Calculated properties

Au2RhIn in P4/mmm; r²SCAN; L* 74; CIE 1976 a* coordinate 3; CIELAB b* 3; CIELAB chroma C* 4
Y2PdPt3Al4 in P-4m2; r²SCAN; avg. Bader vol. (Y) 15.6 Å^3; avg. Bader vol. (Pd) 23.6 Å^3; avg. Bader vol. (Pt) 33.2 Å^3; avg. Bader vol. (Al) 7.1 Å^3
Li8PuS6 in R-3; r²SCAN; electron band mass 17.00 mₑ
Sr2Ag5Ga4 in Fmmm; r²SCAN; bulk resistivity times mean free path along the axis where the product is largest 22.8 ×10⁻¹⁶ Ω m²
FePd9Sb2 in P4/mmm; r²SCAN; electric field gradient (EFG) Vzz at iron nuclei -0.44 ×10²¹ V/m²; η of the EFG at Fe 0.00; electric field gradient (EFG) Vzz at antimony nuclei 0.66 ×10²¹ V/m²; η of the EFG at Sb 0.00; abs(CQ) for Sb 8.73 MHz; highest NQR transition frequency for Sb 2.62 MHz
BaGeN in C2/m; r²SCAN; closest N–N contact distance 1.24 Å; closest Ge–Ge contact distance 2.61 Å; shortest Ba–N bond length 2.67 Å
Al5S8 in F-43m; r²SCAN; real relative permittivity (n² − k²) at 633 nm 3.8; imaginary part of the dielectric constant at a wavelength of 633 nm 0.22
Mg2OS in Pmmn; r²SCAN; rate of change of the band gap with pressure -9.9 meV/GPa; theoretical change in band gap per unit volumetric strain 0.97 eV; theoretical volume deformation potential of the minimum direct band gap 1.10 eV; bulk modulus 98.7 GPa